compound & space group & method & calculated minimum direct energy gap [eV] \\
\hline
orthorhombic Bi4GeO7Te & Pmc2_1 & DFT-r2SCAN & 1.53 \\
cubic Cs2Ni2W3O12 (cesium nickel tungsten oxide) & P2_13 & DFT-r2SCAN & 3.08 \\